Simulation summary

Compound & Case & Functional & Remark & Result \\
\hline
HfO2 (polar orthorhombic, Pca2_1) with Al on 6.25% of cation sites and O-site vacancies of which 1.56% of O sites are compensating and 3.12% uncompensated & mechanically free, single Hf30Al2O61 SQS, monodomain, long axis as 1, polarization as 3, sign of P taken from the fluorite reference & r2SCAN+rVV10 & not checked against measurements & piezoelectric strain coefficient d33 -1.9 pm/V; piezoelectric strain coefficient d31 -1.7 pm/V; piezoelectric strain coefficient d32 -1.5 pm/V; piezoelectric strain coefficient d15 -1.9 pm/V; piezoelectric strain coefficient d24 9.9 pm/V; d33,f with in-plane substrate clamping, along c -2.92 pm/V \\
Pca2₁ HfO2 with 25% Ce on the cation sites & mechanically free, single Hf24Ce8O64 SQS, monodomain, long axis as 1, polarization as 3, sign of P taken from the fluorite reference & r²SCAN & not checked against measurements & piezoelectric strain coefficient d33 -1.9 pm/V; piezoelectric strain coefficient d31 -2.6 pm/V; piezoelectric strain coefficient d32 -1.4 pm/V; piezoelectric strain coefficient d15 -2.1 pm/V; piezoelectric strain coefficient d24 8.1 pm/V; d33,f with in-plane substrate clamping, along c -3.26 pm/V \\
Ca/Si co-substituted wurtzite GaN with cation-site fractions of 4.17% Ca and 4.17% Si & σ = 0, monodomain, single SQS configuration, Ga44Ca2Si2N48 & DFT-LDA & the same calculation in r2SCAN+rVV10 missed its lab check & piezoelectric strain coefficient d33 3.1 pm/V; piezoelectric strain coefficient d31 -1.6 pm/V; piezoelectric strain coefficient d15 -3.8 pm/V; d33,f with in-plane substrate clamping, along c 2.21 pm/V \\
wurtzite GaN with Sc on 25% of the cation sites, with the dopants filling adjacent basal planes in turn & stress-free, Ga36Sc12N48 cell, single domain & GGA-PBEsol & the same calculation in r2SCAN+rVV10 missed its lab check & piezoelectric strain coefficient d33 3.8 pm/V; piezoelectric strain coefficient d31 -1.8 pm/V; piezoelectric strain coefficient d15 -7.8 pm/V; d33,f with in-plane substrate clamping, along c 2.60 pm/V \\
polar orthorhombic (Pca21) ZrO2 with Se on 1.56% of the anion sites & cell and ions relaxed to zero stress, Zr32O63Se cell, single-domain state, 1 along the long axis, 3 along P measured from the fluorite phase & DFT-LDA & not checked against measurements & piezoelectric strain coefficient d33 -3.7 pm/V; piezoelectric strain coefficient d31 -0.7 pm/V; piezoelectric strain coefficient d32 -3.0 pm/V; piezoelectric strain coefficient d15 -2.2 pm/V; piezoelectric strain coefficient d24 9.6 pm/V; d33,f with in-plane substrate clamping, along c -5.00 pm/V \\
magnesium-doped wurtzite ZnO (33.3% of cation sites) & σ = 0, monodomain, single SQS configuration, Zn32Mg16O48 & r2SCAN+rVV10 & this method missed its lab check & piezoelectric strain coefficient d33 15.2 pm/V; piezoelectric strain coefficient d31 -7.0 pm/V; piezoelectric strain coefficient d15 -11.4 pm/V; d33,f with in-plane substrate clamping, along c 7.35 pm/V \\
wurtzite AlN with Fe on 4.17% of the cation sites & stress-free, one quasi-random Al46Fe2N48 cell, single domain & GGA-PBEsol & the same calculation in r2SCAN+rVV10 missed its lab check & piezoelectric strain coefficient d33 6.0 pm/V; piezoelectric strain coefficient d31 -2.5 pm/V; piezoelectric strain coefficient d15 -3.0 pm/V; d33,f with in-plane substrate clamping, along c 4.45 pm/V \\
neodymium-doped wurtzite GaN (25% of cation sites) & σ = 0, monodomain, single SQS configuration, Ga36Nd12N48 & GGA-PBEsol & the same calculation in r2SCAN+rVV10 missed its lab check & piezoelectric strain coefficient d33 9.4 pm/V; piezoelectric strain coefficient d31 -4.8 pm/V; piezoelectric strain coefficient d15 -7.2 pm/V; d33,f with in-plane substrate clamping, along c 5.21 pm/V \\